{"formula": "Zr6PdZn", "sg": "Pm-3", "xc": "PBEsol with the coupling to phonons", "Sommerfeld coefficient γ [mJ/(mol K²)]": 49.53}